According to r²SCAN, Re incorporated on the Li sublattice (Re_Li) in lithium niobite (LiNbO₂) (substitution level 1/8) has a substitution energy of 9.28 eV.

According to r²SCAN, orthorhombic Co₄IrPtCu₄Al₆ (space group #42) (remark: doubtful: it includes the strain energy of another functional's geometry) has an alloy formation enthalpy from the Pmm2 parent compounds Co₂PtCu₂Al₃ and Co₂IrCu₂Al₃ of 13.86 meV/atom.

At the optB88-vdW level, gamma'-MoC (space group #194) shows an average DOS within approximately ±0.4 eV of the Fermi level of 0.425 states/eV per atom.

At the LDA level, a neutral Ni vacancy (V_Ni) (site 2 of 3) in tetragonal Ca₂MnNi₄As₃ (space group #115) (supercell size: 30 atoms) (remark: not the ground state) shows an average DOS within approximately ±0.4 eV of the Fermi level of 0.640 states/eV per atom, a spin polarisation near the Fermi level of 1.81 %, a cell spin magnetic moment of 11.7 μ_B and a maximum site-projected spin moment of 3.809 μ_B.

According to PBEsol, a neutral Pd vacancy (V_Pd) in cubic BaPdSn (space group #198) (24 atoms per supercell, pure elements as reference) has a formation energy E_f of 1.11 eV.

At the LDA level, the (100) surface of CsNaPo (space group P4/nmm) (13.4 Å film) shows an electron affinity (EA) of 2.32 eV.

According to r²SCAN, P incorporated on the S sublattice (P_S) (next to 2 Mo and 1 Ta) in a sheet of TaMoS₂Se₂ (substitution level 1/12) has an average DOS within approximately ±0.4 eV of the Fermi level of 0.388 states/eV per atom.

According to PBEsol, a neutral Ir-on-Sn antisite defect (Ir_Sn) in tetragonal Sr₃Ir₄Sn₄ (space group #121) (supercell size: 33 atoms) has an average DOS within approximately ±0.4 eV of the Fermi level of 0.460 states/eV per atom.

At the SCAN+rVV10 level, Hf incorporated on the Cr sublattice (Hf_Cr) in C11b Cr₂Al (substitution level 1/18) shows an average DOS within approximately ±0.4 eV of the Fermi level of 0.711 states/eV per atom.

According to r²SCAN, P incorporated on the Sb sublattice (P_Sb) in trigonal SrCu₂SnSb₂ (space group #164) (substitution level 1/8) has an average DOS within approximately ±0.4 eV of the Fermi level of 0.190 states/eV per atom.

According to PBEsol, monoclinic ordered Hf₀.₅Ti₀.₅S₂ (space group #4) has a Debye temperature Θ_D from the average sound velocity of 349.1 K.

At the LDA level, Si substituting for P (site 2 of 2) in Al7P2As3Sb2 (space group R3m) (1 in 8) (remark: doubtful) shows a cell spin magnetic moment of 0.000 μ_B and a maximum site-projected spin moment of 0.000 μ_B.

In the lab, TeO2 (P41212) shows an optical gap of 3.5 eV. At the HSE06 level, α-TeO₂ (space group #92) shows a theoretical widest DOS gap near the Fermi level E_F of 4.156 eV and a theoretical highest occupied to lowest unoccupied eigenvalue gap of 4.156 eV.

According to HSE06, tetragonal ordered Al₂CS₀.₅Se₀.₅ (space group #82) has a theoretical widest DOS gap near the Fermi level E_F of 2.278 eV and a theoretical highest occupied to lowest unoccupied eigenvalue gap of 2.278 eV.

According to PBEsol, monoclinic GaAlBAs₂P (space group #5) (remark: doubtful: it relaxed to a cell whose proportions differ from the given one's by over 8%) has an electron effective mass of 0.40 mₑ.

At the LDA level, triclinic AgPS₄ (space group #2) shows a theoretical widest DOS gap near the Fermi level E_F of 0.374 eV and a theoretical highest occupied to lowest unoccupied eigenvalue gap of 0.374 eV.

At the MACE-MPA-0 (machine-learned potential) level, the (100) facet of tetragonal YPt₃As (space group #107) (t_film = 10.0 Å) shows a γ_surf of 1.13 J m⁻².

According to r²SCAN, a neutral Mg vacancy (V_Mg) in orthorhombic ordered Mg₀.₂₅Cd₀.₂₅Zn₀.₅O (space group #25) (32 atoms per supercell, pure elements as reference) has a formation energy E_f of 8.75 eV.

According to LDA, a neutral O vacancy (V_O) (4-fold site) in orthorhombic BaH₄O₃ (space group #26) (32 atoms per supercell, pure elements as reference) (remark: doubtful: it includes the strain energy of another functional's geometry) has a formation energy E_f of 4.46 eV.

According to PBEsol, the (101) surface of Mn2Co4Ga2C (space group I4/mmm) (8.4 Å film) has a theoretical band gap E_g of 0.00 eV.

At the MS0 level, the (110) facet of monoclinic Pd₂NiTe₄ (space group #12) (t_film = 7.6 Å) shows an average DOS within approximately ±0.2 eV of the Fermi level of 0.453 states/eV per atom.

According to HSE06, the (101̄0) facet of hexagonal Mg₆AuBi₂ (space group #189) (t_film = 19.8 Å) has a theoretical band gap E_g of 0.00 eV.

According to DD-r²SCANH, CuAl2AsSe2 (space group I-4m2) has a theoretical widest DOS gap near the Fermi level E_F of 2.036 eV and a theoretical highest occupied to lowest unoccupied eigenvalue gap of 2.036 eV.

According to PBEsol, a (10-10) film of CaLa₂Te₃ (~12 Å thick ({211} of the parent cubic lattice), outermost La replaced by Y) has a mean distance to the closest neighbouring atom of 3.027 Å, a vertical height h between the lowest and highest atoms of 10.17 Å and a minimum distance d_min from a substitution site to any atom in the rest of the slab of 2.909 Å.